Simulation summary

the reaction MoO2Br2* → MoO2Br* + Br* on Mo(110) precovered with 5.3 H per nm², 1.12 nm² cell | rev-vdW-DF2 | r(Mo···Br) of the scissile bond in the transition structure 3.17 Å | imaginary frequency of the transition state (magnitude, rigid slab) 71 cm^-1 | q_Bader(ads) at the TS -2.21 e | E_ZPE(TS) − E_ZPE(IS) -0.01 eV